Relaxed structures from a DFT study of these cases:
- bis(ethylcyclopentadienyl)ruthenium adsorbed on hydroxylated hexagonal La2O3(0001), with 10.0 OH per nm²
- the reaction O-H* + Ru(EtCp)2 → O-Ru(EtCp)* + EtCpH (Ru(EtCp)2 = bis(ethylcyclopentadienyl)ruthenium) on hydroxylated hexagonal La2O3(0001), with 10.0 OH per nm²
- the reaction Ru(EtCp)2 → Ru(EtCp)* + EtCp* (Ru(EtCp)2 = bis(ethylcyclopentadienyl)ruthenium) on hydroxylated hexagonal La2O3(0001), with 10.0 OH per nm²

They can include metastable forms and reference structures, such as a clean host or a free molecule. Learned potentials proposed many of the starting structures, and made any amorphous part.

A slab (C7H20La36O60Ru), relaxed in r2SCAN+rVV10 with the first 45 atoms held:
124
Lattice="11.7859 0 0 -5.893 10.2069 0 0 0 35" pbc="T T F"
O 1.963 1.134 6
O 5.892 1.134 6
O 9.82 1.134 6
O -0.001 4.536 6
O 3.927 4.536 6
O 7.856 4.536 6
O -1.966 7.938 6
O 1.963 7.938 6
O 5.892 7.938 6
La -0.001 2.267 6.603
La 3.928 2.267 6.603
La 7.856 2.267 6.603
La -1.965 5.67 6.603
La 1.963 5.67 6.603
La 5.892 5.67 6.603
La -3.93 9.072 6.603
La -0.001 9.072 6.603
La 3.928 9.072 6.603
O 3.926 0 8.106
O 7.855 0 8.106
O 11.784 0 8.106
O 1.962 3.402 8.106
O 5.891 3.402 8.106
O 9.82 3.402 8.106
O -0.002 6.805 8.106
O 3.926 6.805 8.106
O 7.855 6.805 8.106
La 1.96 1.131 9.585
La 5.888 1.131 9.585
La 9.817 1.131 9.585
La -0.005 4.533 9.585
La 3.924 4.533 9.585
La 7.853 4.533 9.585
La -1.969 7.936 9.585
La 1.96 7.936 9.585
La 5.888 7.936 9.585
O -0.004 2.265 10.241
O 3.924 2.265 10.241
O 7.853 2.265 10.241
O -1.968 5.668 10.241
O 1.96 5.668 10.241
O 5.889 5.668 10.241
O -3.933 9.07 10.241
O -0.004 9.07 10.241
O 3.924 9.07 10.241
O 5.896 1.052 12.014
O 1.89 1.181 12.041
O 9.882 1.16 12.036
O 5.895 7.931 11.962
O 3.998 4.564 12.082
O 7.804 4.573 12.107
O -1.948 7.912 12.132
O 1.898 7.878 12.115
O -0.002 4.555 12.255
La 3.921 2.217 12.694
La 7.875 2.219 12.677
La -2.042 5.642 12.743
La 2.057 5.634 12.742
La 5.885 5.779 12.728
La -4 9.119 12.746
La -0.005 9.079 12.667
La 3.951 9.071 12.733
La -0.008 2.242 12.806
O 5.936 2.778 14.213
O 5.716 9.89 14.21
O 9.342 3.203 14.295
O 4.022 7.113 14.283
O -4.037 7.318 14.336
O 8.13 0.114 14.391
O 3.614 0.241 14.426
O 2.585 3.256 14.351
H 5.906 3.648 14.684
O -0.067 8.678 15.012
O -1.736 5.838 15.126
O 1.628 5.867 15.107
O 5.945 5.204 15.228
O 0.094 2.349 15.38
La 9.874 1.244 15.665
La 5.871 7.802 15.745
La 5.913 0.795 15.798
La 8.107 4.592 15.842
La 3.714 4.744 15.795
La 2.177 1.428 15.911
La -2.123 8.013 15.876
La 2.004 8.021 15.897
La -0.009 4.619 16.12
O 7.715 2.259 16.638
O 4.443 2.561 16.729
O 4.089 9.311 16.757
O -4.521 9.518 16.85
O 7.883 6.658 17.212
O 3.834 6.632 17.314
O -0.063 6.937 17.308
O 1.942 3.66 17.378
O -1.799 10.005 17.368
O -1.901 3.838 17.516
H 7.912 2.155 17.579
H -3.98 9.354 17.63
O 1.198 9.709 17.554
H 4.29 2.438 17.672
H 3.967 8.997 17.657
H 0.512 9.12 17.897
H 7.916 6.62 18.171
H 1.978 3.693 18.337
H 3.796 6.587 18.273
H -0.11 6.878 18.267
H -1.452 10.075 18.261
H 11.447 0.193 18.581
H 8.735 0.225 18.899
Ru 10.135 2.715 18.931
C 10.892 0.76 19.318
H 6.669 1.199 19.398
H 6.864 2.955 19.371
C 9.466 0.776 19.485
C 6.696 2.095 20.024
C -0.333 1.659 20.277
H 0.714 1.9 20.379
C 9.152 1.693 20.544
H 5.718 2.217 20.497
C 10.387 2.223 21.029
C 7.792 2.003 21.083
H 7.845 2.936 21.651
H 7.532 1.218 21.804
H -1.305 2.983 21.791

A slab (C14H30La36O60Ru), relaxed in r2SCAN+rVV10 with the first 45 atoms held:
141
Lattice="11.7859 0 0 -5.893 10.2069 0 0 0 35" pbc="T T F"
O 1.963 1.134 6
O 5.892 1.134 6
O 9.82 1.134 6
O -0.001 4.536 6
O 3.927 4.536 6
O 7.856 4.536 6
O -1.966 7.938 6
O 1.963 7.938 6
O 5.892 7.938 6
La -0.001 2.267 6.603
La 3.928 2.267 6.603
La 7.856 2.267 6.603
La -1.965 5.67 6.603
La 1.963 5.67 6.603
La 5.892 5.67 6.603
La -3.93 9.072 6.603
La -0.001 9.072 6.603
La 3.928 9.072 6.603
O 3.926 0 8.106
O 7.855 0 8.106
O 11.784 0 8.106
O 1.962 3.402 8.106
O 5.891 3.402 8.106
O 9.82 3.402 8.106
O -0.002 6.805 8.106
O 3.926 6.805 8.106
O 7.855 6.805 8.106
La 1.96 1.131 9.585
La 5.888 1.131 9.585
La 9.817 1.131 9.585
La -0.005 4.533 9.585
La 3.924 4.533 9.585
La 7.853 4.533 9.585
La -1.969 7.936 9.585
La 1.96 7.936 9.585
La 5.888 7.936 9.585
O -0.004 2.265 10.241
O 3.924 2.265 10.241
O 7.853 2.265 10.241
O -1.968 5.668 10.241
O 1.96 5.668 10.241
O 5.889 5.668 10.241
O -3.933 9.07 10.241
O -0.004 9.07 10.241
O 3.924 9.07 10.241
O 9.852 1.124 11.941
O 5.881 1.042 11.997
O 1.906 1.125 11.964
O 5.892 8.014 12.001
O 0.004 4.636 12.128
O -1.939 7.91 12.134
O 3.958 4.544 12.166
O 7.814 4.556 12.197
O 1.949 7.897 12.156
La 3.881 2.181 12.68
La 7.888 2.178 12.688
La -0.04 2.298 12.705
La -2.006 5.639 12.749
La -3.933 9.102 12.703
La 0.014 9.088 12.683
La 3.936 9.112 12.729
La 2.017 5.62 12.789
La 5.874 5.811 12.761
O 5.849 2.675 14.23
O 2.239 3.082 14.229
O 9.58 3.07 14.182
O -4.07 7.135 14.248
O 8.213 0.148 14.328
O 4.124 7.149 14.251
O 3.53 0.07 14.375
O -0.044 0.595 14.374
H 5.883 3.556 14.697
O 0.032 8.718 15.008
O 5.875 5.056 15.231
O 1.696 5.776 15.236
O -1.555 5.871 15.175
La 8.233 4.554 15.646
La 1.843 1.267 15.743
La 9.8 1.248 15.838
La 3.6 4.472 15.787
La 2.196 8.028 15.831
La -2.136 8.072 15.778
La 5.924 0.757 15.873
La 5.945 7.371 15.938
O 4.361 9.094 16.487
O -4.185 9.163 16.547
O 7.462 2.513 16.629
O 4.124 2.206 16.701
La 0.001 5.143 16.787
O -1.776 3.505 17.009
O 1.773 3.523 17.225
O 7.975 6.429 17.158
O 3.947 6.352 17.266
O 1.893 10.098 17.25
O -0.01 1.222 17.422
H 4.469 9.294 17.433
H 7.713 2.305 17.535
O 0.545 7.298 17.507
H -4.494 9.364 17.456
O -1.216 9.564 17.514
H 3.977 2.255 17.652
H 0.073 8.053 17.892
H 1.482 3.095 18.041
H -1.823 3.434 17.986
H -3.465 6.159 18.022
H 3.679 6.44 18.184
H 1.696 9.93 18.176
H -1.805 9.968 18.157
Ru 0.13 0.364 19.024
H 6.899 3.171 19.281
H 5.892 7.677 19.256
H 3.055 1.599 19.407
H 8.993 1.7 19.445
H -1.635 6.947 19.458
C -1.599 5.87 19.575
H -3.515 8.864 19.64
C -0.422 5.095 19.697
H 0.589 5.487 19.711
C -2.702 5.009 19.773
H 8.042 5.305 19.816
C 6.061 8.584 19.822
C 9.565 3.698 19.994
C -0.808 3.763 19.959
C -4.459 9.212 20.038
H -0.14 2.921 20.107
C 8.742 2.457 20.208
C 7.234 2.691 20.206
H 4.018 0.391 20.281
H 6.691 1.749 20.314
C 3.435 1.308 20.393
H 4.01 9.153 20.53
C 5.072 9.346 20.52
H 4.112 2.087 20.745
C 1.231 0.156 20.869
H 6.942 3.346 21.03
C 11.623 0.222 21.165
H 9.014 1.983 21.16
C 2.266 1.12 21.352
H 1.78 2.081 21.544
H 11.146 1.014 21.723
H 2.644 0.768 22.32
